Calculated properties

formula	case	theory	remark	result
Ir(111) (clean surface)	surface Ir atom (bonded to 9 Ir, and to C of the adsorbate; 0.1 Å above the adsorbate-free surface's top heavy atom) beside intact adsorbed hexafluoroacetylacetone (enol), surface concentration Γ = 0.98 nm⁻²	PBEsol ΔSCF on r2SCAN+rVV10 geometries	its lab check passed, but had no case like this	core-level Ir 4f7/2 binding energy (from the Fermi level, calibrated to one measured line) 60.46 eV; core-level Ir 4f7/2 binding-energy shift (relative to the substrate's own line) -0.35 eV
GaN	P_{N} defect, charge +1, spin 1/2, about C1 symmetry, nucleus: N with 4 Ga at 1.93 to 1.97 Å, 3.2 Å from the atom with the most spin	PBEsol on HSE06 geometries	the sign means little, as η is near 1	quadrupole coupling eQVzz/h of ¹⁴N 0.31 MHz